Calculated properties

When gaseous La(NHMe)3 (name: tris(methylamido)lanthanum) is calculated with binary-encounter-Bethe (BEB) theory on G0W0 levels//ωB97X-D3(BJ) (remark: not checked against measurements), the peak total electron-impact ionization cross section is 24.9 Å² and the electron energy at the peak of the ionization cross section is 70 eV. When gaseous Sr(OH) (name: hydroxostrontium) is calculated with binary-encounter-Bethe (BEB) theory on G0W0 levels//ωB97X-D3(BJ) (remark: this method missed its lab check), the peak total electron-impact ionization cross section is 7.69 Å².